Calculated properties

* zinc-doped wurtzite BeO (41.7% of cation sites), stress-free, single Be₂₈Zn₂₀O₄₈ special quasirandom structure, collective polarization reversal through the hexagonal-BN-like intermediate: r2SCAN (remark: not checked against measurements) polarization switching barrier 245.0 meV per formula unit, energy of the switched state relative to the initial state, with the dopant sites unchanged 0.7 meV per formula unit
* 4H-SiC, S–F complex (S(C)–Fᵢ), charge-state-specific ground-state geometry: HSE06 (remark: not checked against measurements) V_rel (q = 0) 17.5 Å^3, rate of change of formation energy with (001) in-plane biaxial tensile strain at charge 0 -451 meV/%, dE_f/dε for uniaxial stress ∥ [100] (ε > 0 in tension, q = 0, min. over orientations) -180 meV/%, highest slope of formation energy vs. tensile strain among defect orientations, uniaxial stress along [100], charge 0 -175 meV/%
* amorphous indium-zinc oxide (5:1 In:Zn), In atom (bonded to 5 O; to 6 O without the defect; 2.06 Å from the defect) at an O vacancy (charge +2; the missing O was bonded to 3 In; nearest metals In at 2.1 Å, In at 2.1 Å, In at 2.7 Å, Zn at 3.0 Å and In at 3.8 Å): HSE06 on r2SCAN geometries (remark: such values missed their lab check, which had only other elements; a learned potential made the glass) QCC C_Q for In-115 250 MHz
* hydrogen transfer to the surface (SiH₃N(CH₃)₂* → SiH₂N(CH₃)₂* + H*) on Si-terminated NbSi₂(10-12) with an initial Si adatom density of 13.7 nm⁻², slab area 1.53 × 10⁻¹⁴ cm² per cell: RPBE//rev-vdW-DF2 (remark: the surface itself rearranges; the layer has a lower arrangement that the search missed; the barrier may be too high, as the path starts above the reactants' lowest state) Ea from the adsorbed reactant 0.73 eV
* amorphous-phase HfSiO₄, reaction Si-O + HBr → Si-Br + H-O of one molecule with one Si-O bond, a single Si–O bond of 1.61 Å picked for a low-lying TS, where the attacked Si has 4 O neighbours and the leaving O has 1 Si and 1 Hf, inclined at 109° to the bond, with the molecule nearby before it reacts: r2SCAN+rVV10 (remark: a learned potential made the glass; other bonds change too; the molecule is no longer intact at the start) q_Bader(attacked Si) 3.24 e, Bader charge of the leaving oxygen -1.46 e, partial charge (Bader) on the molecule's Br -0.58 e, net Bader charge on the transferring H 0.64 e
* amorphous phase of InGaZnO₄ (3 K/ps quench), O atom (neighbours Ga at 1.85 Å (which has 4 O), In at 2.02 Å (5 O), In at 2.13 Å (5 O)), quenched sample no. 8, free of defects, convolved with a 1 eV broadening function, energies calibrated on the observed peak of ZnO: r2SCAN with half a core hole (remark: such values missed their lab check; a learned potential made the glass) O K-edge absorption onset at a cross section of 0.25 Mb 531.69 eV, E_centroid (O K-edge XAS, 528–548 eV) 538.85 eV, position of the 1st of 2 absorption peaks at the O K edge 533.7 eV, O K-edge absorption peak energy (2nd of 2 peaks) 538.4 eV
* interstitial Rh in amorphous La₂O₃, q = +1, EF = Eg/2 above the VBM, average of the lowest-energy sites of all cells: r2SCAN+rVV10 on r2SCAN geometries (remark: not checked against measurements; a learned potential made the glass; the glass settled further in some cells) insertion energy relative to bulk Rh 0.87 eV, solution energy relative to an isolated Rh atom -4.92 eV
* elementary step CH₂C(O)O* + * → CHC(O)O* + H* on Ir(100): harmonic transition-state theory on RPBE//rev-vdW-DF2 log10(kf/s⁻¹) at 200 °C 10.7, log10(kf/s⁻¹) at 300 °C 11.2, log10(kf/s⁻¹) at 400 °C 11.6, log10 kb (s⁻¹ per site, unit coverages) at 300 °C 6.5
* F-covered anatase TiO₂(101) surface with 5.2 nm⁻² terminal and 5.2 nm⁻² bridging F, O atom (bonded to H and C, and to Ti of the surface; donating an H bond to F) of intact adsorbed iPrOH, surface coverage 0.86 nm⁻²: PBEsol ΔSCF on r2SCAN+rVV10 geometries (remark: not checked against measurements) O 1s CLS relative to the O bonded to H and C in gas-phase isopropanol (iPrOH) 0.78 eV
* gaseous IrCp(C2H4), name: (cyclopentadienyl)(ethylene)iridium: G0W0@ωB97X-D3(BJ)//ωB97X-D3(BJ) (remark: not checked against measurements) BE of occupied level 13 (levels counted from the highest, degeneracies grouped) 18.0 eV, BE of occupied level 14 (levels counted from the highest, degeneracies grouped) 18.4 eV, BE of occupied level 15 (levels counted from the highest, degeneracies grouped) 18.7 eV, BE of occupied level 16 (levels counted from the highest, degeneracies grouped) 23.1 eV, BE of occupied level 17 (levels counted from the highest, degeneracies grouped) 27.4 eV
* GeO₂/Ge(001) (model 2), O atom (bonded to 2 Ge at 1.73 to 1.78 Å with an angle of 125°; 3.7 Å from the defect's centre; 1.7 Å into the amorphous GeO2 from the interface) at a Ge dangling bond (backed by three Ge) (charge -1; 0.3 Å into the amorphous GeO2 from the interface) in a stack: PBEsol ΔSCF on HSE06 geometries (remark: atoms' shifts narrowly missed their lab check; one small model of the interface) oxygen 1s binding energy minus its average over the interior of the amorphous GeO₂ lacking the defect -1.05 eV, initial-state contribution to the O 1s core-level shift relative to the mean line position inside defect-free amorphous GeO₂ -0.54 eV, O 1s CLS, screening part (ref. mean line inside defect-free a-GeO₂) -0.51 eV
* a single Ir adatom at a B step (with a triangular microfacet) of Pd(111): transition-state theory on RPBE with PBEsol's prefactor (remark: the same calculation in r2SCAN+rVV10 missed its lab check on barriers; the adatom is metastable, as it's lower once it enters or rearranges the surface; the slab's magnetism may be an artefact) hopping rate per path along the step edge, at its foot, at 25 °C 240 s⁻¹, hopping rate per path along the step edge, at its foot, at 100 °C 23000 s⁻¹, hopping rate per path along the step edge, at its foot, at 250 °C 4.4e+06 s⁻¹, hopping rate per path along the step edge, at its foot, at 400 °C 8.1e+07 s⁻¹